First-principles data

When Ba on the K site in KRb2Au3Sb2 (No. 166) (site fraction 1/4) is calculated with r2SCAN, the lattice constant a is 6.500 Å, the lattice constant c is 21.52 Å, the mean distance from the doped site to its 18 nearest neighbours is 4.064 Å and the change in volume per atom is -1.281 %.

When the (100) facet of PbCaH4 (No. 31) (slab thickness = 7.2 Å) is calculated with PBEsol, the surface energy is 0.4 J/m².

We ran LDA on a neutral Al antisite on the Pd site in δ-Pd2Al3 (simulation box of 30 atoms) and found that its density of states within about 0.4 eV of the Fermi level is 0.214 states/eV per atom.

When Sc on the Y site in hexagonal Laves phase YOs2 (x_Sc = 25%) is calculated with optB88-vdW, the density of states within about 0.4 eV of the Fermi level is 0.925 states/eV per atom.

We ran PBE on the (001) facet of HfTa2C3 (No. 139) (slab thickness = 13.5 Å) and found that its work function is 3.8 eV.

When CsCl-type LiMg is calculated with PBEsol, the density of states within about 0.4 eV of the Fermi level is 0.413 states/eV per atom.

We ran revPBE on the (110) facet of PtNiGeSi (No. 99) (slab thickness = 9.5 Å) and found that its theoretical band gap is 0.0 eV.

When a sheet of WSeTe (P-3m1) (4 layers) is calculated with rSCAN, the ionization potential is 4.3 eV.

When TaMoO4 (P21/c) is calculated with PBEsol, the density of states within about 0.4 eV of the Fermi level is 0.472 states/eV per atom.

We ran PBEsol on neutral interstitial N in ordered W0.5Mo0.5Ru3 (No. 187) (24-atom cell, chemical potentials of the pure elements) and found that its formation energy is -0.2 eV.

We ran PBE on the (11-20) facet of ordered PbSe0.5Te0.5 (No. 166) (slab thickness = 6.8 Å) and found that its work function is 4.4 eV.

When the (11-20) facet of Co2PtNi2 (No. 160) (slab thickness = 6.4 Å) is calculated with EAM (force field), the surface energy is 2.3 J/m².